single oxygen vacancy co-decorated with H and F near the amorphous Al2O3/amorphous InGaZnO4 heterointerface, 1.5 Å into the a-InGaZnO4 from interface 1 by HSE06 (remark: one site in one model; a nearby site is lower; a lower state of another sort isn't counted; a lower structure may be missing; not checked against measurements) => binding energy (positive if bound) relative to a free H atom and a free F atom (charge +2 before and after) 8.40 eV, binding energy (positive if bound) relative to a free H atom and a free F atom (Fermi level at the VBM of amorphous InGaZnO4) 8.40 eV, binding energy (positive if bound) relative to a free H atom and a free F atom (Fermi level at mid-gap of amorphous InGaZnO4) 8.40 eV, binding energy (positive if bound) relative to a free H atom and a free F atom (Fermi level at the CBM of amorphous InGaZnO4) 8.40 eV